compound, space group, case, theory, remark, result
hexagonal WAl₅, "P6₃22, #182", "Zn_W, 1 in 8", PET-OMat-S (machine-learned potential), -, energy of substitution 2.01 eV
hexagonal Ti₄C₂SbP, "P6̄m2, #187", "Pb_Sb, 1 in 4", optB86b-vdW, doubtful: it includes the strain energy of another functional's geometry, energy of substitution 0.42 eV
In3NSb2, I-4m2, -, r2SCAN, -, volume 27.3 Å^3/atom
tetragonal Ca₃Zn₂Ga, "P4/mmm, #123", -, PET-OMat-S (machine-learned potential), -, lowest optical phonon frequency at Γ (imaginary shown as negative) 79.80 cm-1
monoclinic Ag₂B₂SSe₃(100), "C2, #5", 4.5 Å film, PBEsol, -, E_vac − E_VBM 5.44 eV
monoclinic Pt₂Se₃Te, "P2₁/m, #11", "two-dimensional structure, 1 layer", MS-B86bl, -, E_vac − E_VBM 5.12 eV
Y2C, -, "(11-20) film, about 7 Å thick, with Lu for the outermost Y", HSE06, -, computed bandgap energy 0.00 eV
Ti2NbCN2, I4/mmm, "(001) surface, 12.8 Å film", PBEsol, -, average DOS within approximately ±0.2 eV of the Fermi level 0.328 states/eV per atom
hexagonal U₂ReAl₃, "P6₃/mmc, #194", -, rVV10, -, ΔHf -0.25 eV atom⁻¹
FePd2O6, -, "Co substituting for Pd in a sheet, 1 in 8", PBEsol, -, energy of substitution -1.76 eV
HfTiNbSn, -, "thin (110)-oriented layer, about 12 Å thick, with In for the outermost Sn", rev-vdW-DF2, -, workfunction 4.69 eV
trigonal Ti₂Mo₂CN₃, "P3m1, #156", -, r2SCAN, -, lattice parameter a 2.892 angstrom; c lattice constant 11.03 angstrom
orthorhombic Ru₂Co₃(110), "Immm, #71", 8.4 Å film, r²SCAN+rVV10, -, average DOS within approximately ±0.2 eV of the Fermi level 0.755 states/eV per atom; near-EF spin polarization -25.77 %; largest atomic spin magnetic moment 2.031 Bohr magnetons
monoclinic RbHS(010), "P2₁/m, #11", 5.0 Å film, r2SCAN, -, E_vac − E_VBM 4.93 eV
orthorhombic ZnIn₅As₅Sb, "Fmm2, #42", middle pair, LDA, doubtful: it includes the strain energy of another functional's geometry, E_int of the pair (< 0 for attraction) -0.064 eV
WPt₂, -, "thin (010)-oriented layer, about 8 Å thick, with Ir for the outermost Pt", MS0, -, workfunction 5.09 eV